r2SCAN-D4/SMD//B3LYP-D4 run on the aqueous cleavage of the Zn-O bond of Zn(OH)(H2O)2-OZn(OH)(H2O)2 (a cluster model of an oxide of In, Ga, Zn or Sn, such as IGZO or ITO) by H3PO4, 3 further explicit waters, etchant at 1 mol/L, a path on which the metal first binds the new group (remark: this method missed its lab check; in ωB97M-V/SMD it lies below a neighboring minimum, so is no barrier from that side; includes the metal's uptake of water; the metal may hold too few waters; forms with a further bridge, which can be much lower, were left out) finished: G(TS1) − G(separated reactants) for Zn–O formation at 25 °C = -68.9 kJ/mol
rev-vdW-DF2 run on Si(100)-2×1 saturated with one NH2 and one H per dimer (NH2 groups aligned on one side of the row), band of the bend of NH bonded to Mo and Si (the lower in wavenumber of 2 such; one mode per cell) at the reacting site after the step N-H* + MoO2Cl2 → N-MoO2Cl* + HCl, lateral cell size 1.2 nm² (remark: not checked against measurements; the product may have lower forms) finished: infrared band strength per cell for out-of-plane polarisation = 3.5 km/mol
PBEsol + Landauer transport run on Mg in fcc Al (at the Σ3 (112)[1-10] STGB), dopant on Al site, 5.12 dopant atoms/nm² (remark: the same calculation in r2SCAN missed its lab check on pure metals' clean boundaries; the solute changed the boundary's structure; may not be converged) finished: excess specific resistance relative to the clean boundary = 0.025 fΩ m², RA product = 0.321 fΩ m², mean electron reflectance = 32.4 %, Landauer G/A = 1.011 ×10¹⁵ S/m²
r2SCAN+rVV10//rev-vdW-DF2 run on CuAl2 intermetallic (I4/mcm), (101) facet, outer planes as cut: Al/Cu/Al/Al at depths of 0.0/0.3/0.7/1.9 Å, axes: 6.0 × 6.0 × 4.9 Å (remark: not checked against measurements) finished: work function φ = 4.67 eV
r2SCAN+rVV10 run on H2O adsorbed on fluorinated MgO(111), with 13.1 bridging F per nm², undissociated, 1.09 molecules/nm² finished: d_min(O_ads···Mg_surf), nonbonded = 3.32 Å, largest-magnitude change in O-H bond length on adsorption (signed) = 0.001 Å
RPBE//rev-vdW-DF2 run on the reaction BC* → B* + C* on Ni/Si-terminated NiSi(111) finished: activation energy (Ea) relative to the adsorbed reactant state = 1.20 eV
RPBE ΔSCF on r2SCAN+rVV10 geometries run on bare Ir(111), Cl atom (bonded to 3 Ir of the surface) of reacted SiMeCl3 (split into CH3Cl2Si (on Ir) and Cl (on Ir)), coverage 0.98 per nm² (remark: not checked against measurements; other products may be lower) finished: core-level Cl 2p3/2 binding-energy shift (relative to Cl bonded to Si in gaseous SiMeCl3, after adding the adsorbate-free surface's work function) = -2.00 eV
r2SCAN+rVV10 run on amorphous Ta2O5 with 4.7×10¹⁴ OH/cm², reaction O-H* + MoF6 → O-MoF5* + HF, lateral cell area: 1.27 nm² (remark: one patch of a glass that a learned potential made; other bonds change too; the slab has a lower form) finished: Bader charge on the reacting H atom in the transition state = 0.71 e, Bader charge on the reacting Mo atom in the transition state = 3.13 e, Bader charge on the reacting F atom in the transition state = -0.75 e
HSE06+rVV10 on r2SCAN+rVV10 geometries run on h-BN monolayer, free-standing, with a 21.8° tilt grain boundary of 5- and 7-membered rings with like-atom B-B bonds, and one Al atom (remark: the same calculation in r2SCAN+rVV10 missed its lab check) finished: adsorption energy at the most stable site, relative to the isolated atom (positive = bound) = 1.21 eV, energy at the penetration transition state, referenced to the free atom = 2.06 eV, energy at the most stable site relative to an adatom on the pristine sheet = -0.89 eV, energy change from an adatom on the pristine sheet to the transition state for crossing the sheet = 2.38 eV
r2SCAN + T-matrix and Boltzmann transport run on wurtzite ZnO (P63mc), Fe on Zn's site, charge +1, 5 unpaired electrons, no free-carrier scattering, 1e20 defects/cm³, 300 K, relaxation-time approximation (remark: this method missed its lab check on dopants that give free carriers; the defect's scattering is probably a little low; leaves out scattering by the defect's spin or reorientation) finished: phonon frequency f_50 at 50% of the accumulated κph = 2.2 THz, mean free path below which phonons carry 50% of the heat = 120 nm
PBE0-D3(BJ)//ωB97X-D3(BJ) run on the gas-phase dissociative ionization e⁻ + BBr3(PMe3) → BBr3 + PMe3⁺ + 2 e⁻ (remark: not checked against measurements) finished: thermodynamic threshold (T = 0 K) = 9.25 eV
ωB97M-V//ωB97X-D3(BJ) run on gas-phase dissociation C3F8⁻ (much stretched) → C2F5 + CF3⁻, parent molecule: octafluoropropane (remark: not checked against measurements; the ion is at best metastable) finished: dissociation energy (T = 0 K) = 2.05 eV
ωB97M-V/SMD//B3LYP-D4 run on wet-chemical oxidation of the Ge-Ge bond in a GeH2F-GeH3 cluster representing germanium by aqueous HO2⁻, 3 additional explicit water molecules, 1 M etchant, stepwise oxidation (remark: this method missed its lab check) finished: ΔE_elec of the reactant complex vs. separated reactants = -26.5 kJ/mol, ΔE_elec of TS1 (Ge–O formation, 2 H transfers) vs. separated reactants = -18.8 kJ/mol, Eel(adduct intermediate) − Eel(separated reactants) = -74.2 kJ/mol, ΔEel(separated reactants → product complex) = -447.2 kJ/mol
PBEsol ΔSCF on r2SCAN+rVV10 geometries run on hydroxylated α-Al2O3(0001), with 15.3 bridging OH per nm², surface O atom (bonded to H and 2 Al, and to Mo of the adsorbate; level with the adsorbate-free surface's top heavy atom) beside the adsorbed product of the step O-H* + O-MoF5* → (O)2MoF4* + HF (earlier: MoF6 binds at O-H and loses F as HF), coverage 0.73 per nm² (remark: its lab check passed, but had no case like this; the product may have lower forms) finished: binding energy Eb of the oxygen 1s level with respect to the vacuum level of the surface without adsorbates (calibrated to one measured line) = 536.33 eV, ΔEB(O 1s) relative to the substrate line = 1.99 eV
r2SCAN ΔSCF on HSE06 geometries run on HfO2 on indium-terminated (001) InP, In atom (bonded to 3 O at 2.17 to 2.35 Å and 2 P at 2.54 to 2.55 Å; 0.6 Å into the InP from the interface) in a stack (remark: atoms' shifts narrowly missed their lab check; one small model of the interface) finished: In 3d core-electron binding energy shift (ΔCEBE), with the InP interior average set to zero = -0.01 eV
PBEsol run on monoclinic P21/c ZrO2 with 6.25% cation-site Y doping and 1.56% of O sites vacant for charge compensation, polar-phase (111) in-plane lattice, ε∥ = +2%, this phase in its lowest-energy epitaxial orientation, single quasirandom Zr30Y2O63 supercell (remark: not checked against measurements) finished: relative energy with respect to the ferroelectric Pca2_1 film = -7.6 meV per formula unit
r2SCAN run on Cu (Fm-3m), Cl_Cu at the (111) CTB (remark: this method missed its lab check) finished: Δγ per 1% of sites (dilute random solution estimate) = -3.8 mJ/m²
ωB97M-V//ωB97X-D3(BJ) run on the gas-phase dissociation AlH(SiH3)⁺ → AlH + SiH3⁺ (remark: not checked against measurements) finished: dissociation energy (T = 0 K) = 2.89 eV
a collision-limit estimate on CCSD(T)//PBE0-D3(BJ) run on gas-phase reaction HfCl4(PH3) → HfCl4 + PH3 (remark: not checked against measurements) finished: log₁₀ of the upper-bound high-pressure-limit rate coefficient in s⁻¹ at 200 °C = 12.6
rev-vdW-DF2 run on bare Rh(111), ordered monolayer of the thiol C8H18S (R-SH → RS* + ½ H2, R = octyl), 5.36 molecules per nm², 1 per cell (remark: this kind of calculation missed its lab check; such changes were mostly too negative) finished: work function shift ΔΦ on coating = -2.00 eV
HSE06-D3(BJ)//r2SCAN+rVV10 run on amorphous SiO2 with 4.1 OH per nm², full inhibitor layer of FC6H4NH2 (bound by FC6H4NH2 + OH* → C6H5NF* + H2O), 1.45 nm² cell, 3.4 molecules per nm² (remark: r2SCAN+rVV10 missed its lab check on layers' densities and losses; one patch of a glass that a learned potential made; the full layer is unfavourable at 200 °C and 100 Pa; the slab has a lower form; this layer may not form) finished: mean energy of reaction per molecule = 0.06 eV, ΔE for re-adding the most weakly bound molecule to the layer = 0.19 eV
r2SCAN run on a-InGaZnO4 obtained at a quenching rate of 3 K ps⁻¹, In atom (bonded to 5 O; to 6 O without the defect; 2.96 Å from the defect) at interstitial H (charge +1; as a hydroxyl; nearest metals Ga at 2.5 Å, Ga at 2.5 Å, In at 2.7 Å, In at 2.7 Å and In at 3.0 Å) (remark: not checked against measurements; a learned potential made the glass; without the cell's charged background, about 0.2 eV higher per unit of positive charge; with the core hole its sign may differ) finished: initial-state ΔBE(In 1s) vs. the In mean in the defect-free film = 0.14 eV, initial-state In 1s core-level binding energy shift relative to the same atom in the defect-free structure = 0.15 eV
PBEsol ΔSCF on HSE06 geometries run on SiO2 on (001) silicon under 1.5% in-plane biaxial compression, Si atom (bonded to 3 Si at 2.31 to 2.37 Å; 0.0 Å from the defect's centre; 0.7 Å into the Si from the interface) at a Si dangling bond (backed by three Si, a centre of the Pb family) (charge -1; 0.7 Å into the Si from the interface) in a stack (remark: atoms' shifts narrowly missed their lab check; one small model of the interface; the frozen core made Si's shifts 12% too large in test molecules) finished: Si 2p core-level shift (CLS) referenced to the same atom in the defect-free cell = -1.28 eV, Si 2p initial-state shift referenced to the same atom without the defect = -1.04 eV, final-state contribution to the Si 2p core-level shift relative to the same atom without the defect = -0.24 eV
HSE06-D3(BJ) on r2SCAN+rVV10 geometries run on 5-layer stack of BN in Ab Ca Ac Ca Ac stacking, site letters run upward through the stack, cations lowercase and anions uppercase (remark: not checked against measurements) finished: electrostatic potential offset between vacuum plateaus (top minus bottom) = -114.5 mV, vertical 2D polarization (up is positive) = -1.014 pC/m
ωB97X-D3(BJ) run on gaseous MnBr3⁻, sextet, anion of: manganese tribromide finished: mode 1 harmonic frequency (6 modes sorted low to high) = 56 cm⁻¹, mode 2 harmonic frequency (6 modes sorted low to high) = 57 cm⁻¹, mode 3 harmonic frequency (6 modes sorted low to high) = 90 cm⁻¹, mode 4 harmonic frequency (6 modes sorted low to high) = 177 cm⁻¹, mode 5 harmonic frequency (6 modes sorted low to high) = 287 cm⁻¹, mode 6 harmonic frequency (6 modes sorted low to high) = 287 cm⁻¹
PBEsol on rescaled r2SCAN geometries (VASP) run on GaSb (gallium antimonide) (F-43m), Si_Ga at the (110) APB, in the q = +1 charge state (remark: not checked against measurements) finished: segregation energy at the site closest to the fault plane (negative = bound) = -0.173 eV
rev-vdW-DF2 run on SiBrCl on the silicon-terminated (021) surface of C49-phase TiSi2 (lattice parameters a < c < b) (remark: some starts fell apart, so it may be short-lived) finished: adsorbate net charge from Bader charge analysis = -0.20 e, adsorbate-induced work function change, one adsorbate per 1.36 nm² = 0.15 eV, wavenumber of the stiffest harmonic adsorbate mode = 486 cm⁻¹
r2SCAN+rVV10 + transition-state theory with a kT/h prefactor run on unsaturated Ge bond with Ge_2Si back-bonds near the SiO2/Si0.25Ge0.75(001) interface, Si0.25Ge0.75 being strain-free, 0.5 Å into the Si0.25Ge0.75 from interface 2, total charge 0, reaction: Ge• + H2 → Ge-H + H (remark: one path at one site in one model; the released atom ends up bonded, not free; the same calculation in HSE06 missed its lab check) finished: log10(k_rev/s⁻¹) with zero-point energy correction at 125 °C = 2.5, log10(k_rev/s⁻¹) with zero-point energy correction at 400 °C = 7.0
r2SCAN run on GaN (gallium nitride), Si_N center, μ_tot(q = +3) = 0 μB, μ_tot(q = +2) = 1 μB (remark: it has rearranged away from the named sites; one charge is never the lowest (negative U); the same atoms are lower as another defect; this method missed its lab check) finished: (+3/+2) charge transition level above the VBM = 0.84 eV, (+3/+2) charge transition level below the CBM = 1.53 eV
one-shot HSE06 on r2SCAN+rVV10 orbitals and geometries run on substrate-free HfO2 film 5 cation layers thick, cut parallel to the (001) plane of the antipolar Pbca crystal, indices in the a, b, c = 10.0, 5.2, 5.0 Å setting, adsorbate-free (remark: not checked against measurements; the k-mesh can miss a band edge) finished: E_vac − E_VBM averaged over both surfaces = 7.83 eV, mean of the top- and bottom-surface EAs = 2.63 eV, computed E_gap (counting any surface states) = 5.20 eV
HISS run on interstitial O in amorphous In-Ga-Zn-O with an In:Ga:Zn atomic ratio of 2:1:3, at a site where it rests at charge 0 as a peroxide ion, with O bonded to Zn at 1.99 Å, Zn at 2.01 Å, Zn at 2.41 Å, and O bonded to Zn at 2.05 Å, Zn at 2.18 Å, In at 2.27 Å (remark: a learned potential made the glass; not checked against measurements, and a related check on crystals missed; a single hole may be bound too weakly; one site in one model; includes a lasting rearrangement of the glass) finished: U_eff = -0.80 eV
rev-vdW-DF2 run on adsorbed layer of I atoms on Co/Si-terminated CoSi2(110), simulation cell of 1.21 nm² in the surface plane (remark: not checked against measurements) finished: average formation energy per adsorbate with respect to I2 gas, 5.8 adsorbates/nm² = -1.46 eV, average formation energy per adsorbate with respect to I2 gas, 6.6 adsorbates/nm² = -1.38 eV, average formation energy per adsorbate with respect to I2 gas, 7.4 adsorbates/nm² = -1.32 eV